When a Ca dopant on a Sr site (CaSr) in Sr₂Pd₃GaGe₄ (C222, no. 21) (1 in 6) is calculated with N12, the DOS within ~0.4 eV of E_F is 0.424 states/eV per atom. When Fe3Co5 (I4/mmm) is calculated with WC, the DOS within ~0.4 eV of E_F is 1.383 states/eV per atom, the spin polarization ratio near the Fermi energy is -17.03 % and the maximum site-projected spin moment is 2.423 μB. We ran TM on a neutral Te-on-P antisite (TeP) in La₂PTe (R3m, no. 160) (28-atom cell) and found that its DOS within ~0.4 eV of E_F is 0.500 states/eV per atom. When BaSrLa2Co4O10 (I4/mmm) is calculated with r²SCAN+rVV10 (remark: doubtful: the run may have ended in a false, metastable or unconverged electronic or spin state), the DOS within ~0.4 eV of E_F is 0.472 states/eV per atom, the spin polarization ratio near the Fermi energy is -73.10 %, the maximum site-projected spin moment is 2.565 μB and the alloy formation enthalpy from the P4/mmm parent compounds BaLaCo₂O₅ and SrLaCo₂O₅ is 4.948 meV atom⁻¹. We ran HSE06 on a Ta dopant on a Mo site (TaMo) (next to 12 Al) in WMo₃Cu₂Al₁₀ (Cmmm, no. 65) (1 in 6) and found that its DOS within ~0.4 eV of E_F is 0.111 states/eV per atom. We ran HISS on a neutral Ta vacancy defect (Va_Ta) (site 1 of 2) in Ta₃V₂N₅ (P6̄m2, no. 187) (40-atom cell) and found that its DOS within ~0.4 eV of E_F is 0.113 states/eV per atom. When a neutral Sn vacancy defect (VSn) (site 3 of 3) in ordered Sn₀.₃₇₅Ge₀.₆₂₅ (Cm, no. 8) (32-atom cell) is calculated with WC, the DOS within ~0.4 eV of E_F is 0.178 states/eV per atom. When a Pd dopant on a Si site (PdSi) in ε-FeSi-type NiSi (1 in 16) is calculated with HSE06, the DOS within ~0.4 eV of E_F is 0.211 states/eV per atom. We ran PBEsol on TaW₂Mo₂Si₁₀ (I4/mmm, no. 139) and found that its DOS within ~0.4 eV of E_F is 0.174 states/eV per atom. We ran r²SCAN on a neutral Cu vacancy defect (VCu) in Mg₄Au₃Cu (R3̄m, no. 166) (32-atom cell) and found that its DOS within ~0.4 eV of E_F is 0.272 states/eV per atom. When a Li dopant on a Fe site (LiFe) (4-fold site) in Fe₃O₄ (I4₁/amd, no. 141) (1 in 12) is calculated with r²SCAN, the DOS within ~0.4 eV of E_F is 0.404 states/eV per atom, the spin polarization ratio near the Fermi energy is -99.58 %, the cell spin magnetic moment is 53 μB and the maximum site-projected spin moment is 4.016 μB. We ran r²SCAN on an Al dopant on a Si site (AlSi) (site 4 of 5) in Ta₃Si₅C₈ (Pm, no. 6) (1 in 10) and found that its DOS within ~0.4 eV of E_F is 0.351 states/eV per atom. When a neutral Zn-on-Y antisite (ZnY) in Y₂CoZn (Fm3̄m, no. 225) (32-atom cell) is calculated with r²SCAN, the DOS within ~0.4 eV of E_F is 0.628 states/eV per atom, the spin polarization ratio near the Fermi energy is -1.34 %, the cell spin magnetic moment is 5.256 μB and the maximum site-projected spin moment is 1.578 μB. We ran PBEsol on a Pb dopant on a W site (PbW) in hexagonal WC (1 in 18) and found that its DOS within ~0.4 eV of E_F is 0.200 states/eV per atom. When Ir substituting for Co in LaCoAl (Pbcm) (1 in 8) is calculated with r²SCAN-L, the DOS within ~0.4 eV of E_F is 0.735 states/eV per atom. We ran PBEsol on a Nb dopant on a Mo site (NbMo) (site 3 of 5) in TaWMo₁₄ (P4/mmm, no. 123) (1 in 28) and found that its DOS within ~0.4 eV of E_F is 0.558 states/eV per atom. We ran PBEsol on Hf substituting for Ta in ScTaRuIr (F-43m) (1 in 8) and found that its DOS within ~0.4 eV of E_F is 0.784 states/eV per atom. We ran PBEsol on a neutral V-on-Co antisite (next to 12 Co) in VCo7 (Fm-3m) (32-atom cell) (remark: doubtful) and found that its DOS within ~0.4 eV of E_F is 1.180 states/eV per atom, its spin polarization ratio near the Fermi energy is -35.28 %, its cell spin magnetic moment is 28.82 μB and its maximum site-projected spin moment is 1.784 μB. When Y₃Au₂Ag (P4/mmm, no. 123) is calculated with WC, the DOS within ~0.4 eV of E_F is 0.719 states/eV per atom. We ran HSE06 on an As dopant on an Al site (AsAl) in PdAl (P2₁3, no. 198) (1 in 16) and found that its DOS within ~0.4 eV of E_F is 0.143 states/eV per atom. When Ag₈Al₃ (C2/m, no. 12) is calculated with r²SCAN, the DOS within ~0.4 eV of E_F is 0.257 states/eV per atom. We ran mBEEF on Hf₆GeAs₂ (P31m, no. 157) and found that its DOS within ~0.4 eV of E_F is 0.447 states/eV per atom. We ran LDA on a neutral Al interstitial in Zn13Al2 (R-3m) (30-atom cell) and found that its DOS within ~0.4 eV of E_F is 0.248 states/eV per atom. When 1T-TiS₂ (P3̄m1, no. 164) is calculated with rVV10, the DOS within ~0.4 eV of E_F is 0.248 states/eV per atom.